tetragonal CoCaN (104) (P4$_2$/mmc) / DFT (PBEsol) / surface energy 1.5 J/m2